crystal	functional	work of interfacial separation [J/m2]	shortest film–substrate distance [Å]	interface dipole [eV]
SnTe(100) (Fm-3m)/InSb(100) (F-43m), coincidence cell 2	r²SCAN+rVV10	0.644	3.10	0.0538